Within HSE06 on r2SCAN geometries, an O atom (bonded to 2 In, 1 Ga and 1 Zn at 1.91 to 2.29 Å) in amorphous InGaZnO4 (cooled at 3 K/ps) (defect-free, quenched sample 5) (remark: such values missed their lab check; a learned potential made the glass) is found to have a nuclear quadrupole coupling constant C_Q of ¹⁷O of -3.76 MHz.